DFT-LDA gives As5 In6 Sb1 [P3m1] a volume of 28.2 Å³ per atom.
r2SCAN meta-GGA gives CaF2 [Fm-3m] (-0.5% uniaxial strain along [111]) a calculated smallest direct gap of 8.301 eV. When unstrained CaF2 (fluorite, Fm-3m) is measured, the smallest direct gap is 11.7 eV (single crystal, Γ15-Γ1 interband transition, above exciton peak, reflection spectra).